DFT results

* RbLiPtF$_{6}$ in P$\bar{3}$1c: PET-MAD-S 1.6 (machine-learned potential) formation energy per atom -2.4 eV per atom
* Ag4Mg5In in P4/mmm: PBEsol formation energy per atom -0.2 eV per atom
* FePd$_{3}$Cu in Cmcm: PBEsol density of states within about 0.2 eV of the Fermi energy 0.553 states/eV per atom, spin polarization P close to the Fermi level -43.46 %, Voigt–Reuss–Hill shear modulus 72.23 GPa, Young's modulus E in the Hill approximation 192.7 GPa, largest atomic spin magnetic moment 3.237 μB, ν$_{VRH}$ 0.334
* rock-salt ZrC in Fm-3m: optB88-vdW density of states within about 0.2 eV of the Fermi energy 0.152 states/eV per atom, average electron speed at the Fermi level 5.619 10⁵ m/s